We ran r2SCAN on LaScMgZn [P4mm] and found that its electrons per atom (filled shells, La 5d) is 2.8, its band centre from the Fermi level (filled shells, La 5d) is -1.28 eV, its electrons per atom (filled shells, La 4f) is 0.1, its band centre from the Fermi level (filled shells, La 4f) is -0.79 eV, its electrons per atom (filled shells, Sc 3d) is 2.1 and its band centre from the Fermi level (filled shells, Sc 3d) is -1.19 eV.

We ran r2SCAN+rVV10 on ordered KI₀.₂₅Br₀.₇₅ [Cmmm] and found that its mean Bader basin volume (K) is 22.2 Å³, its mean Bader basin volume (I) is 58.8 Å³ and its mean Bader basin volume (Br) is 49.2 Å³.